Crystal	Symmetry	System	Functional	Specific surface energy [J m-2]	experimental value
BiRu2O6	P-31m	(10-11) surface, ending in O over O and Ru	DFT-r2SCAN	0.85	-
IrTiGe(100) surface	Pnma	outermost layer Ti, subsurface Ir	DFT-r2SCAN	1.77	-
MgNiO2	I41/amd	(101) surface, ending in MgO over NiO	r2SCAN+U	1.78	-
Zn2AgCu(001) surface	P4/mmm	outermost layer half a plane of Ag, subsurface Zn	DFT-r2SCAN	1.35	-
Li2O(110) surface	Fm-3m	outermost layer Li2O, subsurface Li2O	DFT-r2SCAN	1.09	-
PtYAs(0001) surface	P63/mmc	outermost layer half a plane of Y, subsurface As	DFT-r2SCAN	1.42	-
ordered Hf0.5Zr2Ti0.5Si2(100) surface	P4/m	outermost layer half a plane of Hf, subsurface Si	DFT-r2SCAN	2.19	-
YCuOSe	P4/nmm	(101) surface, ending in Se over CuO	DFT-r2SCAN	0.88	-
Pd2BaSe4(201) surface	P21/m	outermost layer Se (out of BaPdSe), subsurface 3 Se, BaPd (out of BaPdSe) and 2 Pd	r2SCAN+rVV10	0.62	-
TiGa4O8(71-1) surface	C2/m	outermost layer TiGa4O8, subsurface TiGa4O8	DFT-r2SCAN	1.43	-
IrCo3Zr2(01-12) surface	R-3m	outermost layer half a plane of Co, subsurface Zr	DFT-r2SCAN	2.29	-
Zn3Sb2(001) surface	C2/m	outermost layer Zn, subsurface Sb	r2SCAN+rVV10	0.42	-
AlB2(0001) surface	P6/mmm	outermost layer half a plane of Al, subsurface 2 B	DFT-r2SCAN	1.04	-
Er2SrS4(001) surface	Pnma	outermost layer S, subsurface S and Sr	DFT-r2SCAN	0.73	-
CrCaBaF7(111) surface	P2/c	outermost layer 4 F, subsurface 3 F	r2SCAN+U	0.49	-
Zn2IrSc3(010) surface	Cmmm	outermost layer Zn, subsurface Sc	DFT-r2SCAN	1.51	-
SrHf4As6O24(01-12) surface	R-3	outermost layer As, subsurface O	DFT-r2SCAN	1.46	-
SrGe2B2O8(001) surface	Pnma	outermost layer Ge2O2, subsurface O	DFT-r2SCAN	0.79	-
Pt6HfMg(112) surface	P4/mmm	outermost layer Pt6HfMg, subsurface Pt6HfMg	DFT-r2SCAN	1.96	-
rock-salt InSe(110) surface	-	outermost layer half a plane of InSe, subsurface InSe	DFT-r2SCAN	0.26	-
chromatite (CrCaO4)	-	(101) slab, outermost layer O, subsurface Cr, O and 2 O	DFT-r2SCAN	0.69	-
BiNiO5As(001) surface	P-1	outermost layer half a plane of BiO, subsurface half a plane of BiO and O	r2SCAN+U	0.72	-
ZnTe(10-11) surface	P6422	outermost layer half a plane of Zn, subsurface Zn and Te	r2SCAN+rVV10	0.45	ZnTe (F-43m): surface energy = 0.56 J/m² ((110) face, fracture energy, fracture experiments)
MgBa3Sb2O9(10-10) surface	P63/mmc	outermost layer Ba2O2 (out of Ba2Sb2O2), subsurface 2 O, 2 Sb (out of Ba2Sb2O2) and 4 O	DFT-r2SCAN	1.15	-
UTeS(101) surface	Pnma	outermost layer Te, subsurface U	DFT-r2SCAN	0.48	-
MnN	Pmmn	(010) surface, ending in N over Mn	DFT-r2SCAN	1.46	-
GaSr2AsSe5(010) surface	Cmc21	outermost layer AsSe, subsurface Se	r2SCAN+rVV10	0.64	-
TaNi3	Pmmn	(001) surface, ending in 2 Ni over Ni	DFT-r2SCAN	2.43	-
IrSnCuS4(101) surface	Imma	outermost layer half a plane of Sn, subsurface Cu	DFT-r2SCAN	0.52	-
MnMgBaF7(12-1) surface	P21/c	outermost layer half a plane of F, subsurface half a plane of F and F	r2SCAN+U	0.52	-
TiSnO4	I41md	(100) surface, ending in O over TiSnO2	DFT-r2SCAN	0.94	-
C-type Sc2O3(111) surface	-	outermost layer 3 O, subsurface 3 O and 3 O	DFT-r2SCAN	1.14	-